DFT results

Calculations on a neutral Pb vacancy (site 1 of 4) in Pb4S3Te in Pm (32-atom cell) with r²SCAN+rVV10 yield a mean outward shift of the defect site's first shell of neighbours of 0.014 Å and a largest shift of a host atom of 0.259 Å.
With r²SCAN, we obtain for a neutral P(N) center in In4NP2As in #38 (32-atom cell) a mean outward shift of the defect site's first shell of neighbours of 0.288 Å and a largest shift of a host atom of 0.313 Å.
With r²SCAN, we obtain for a neutral V(La) center (site 3 of 5) in BiLa14Mg in #123 (32-atom cell) a mean outward shift of the defect site's first shell of neighbours of -0.075 Å and a largest shift of a host atom of 0.164 Å.
With r²SCAN, we obtain for a neutral V(P) center (site 2 of 5) in AlB5P5As in #6 (24-atom cell) (remark: doubtful: the cell, or its vacuum, may be too small for this result) a mean outward shift of the defect site's first shell of neighbours of 0.715 Å and a largest shift of a host atom of 0.852 Å.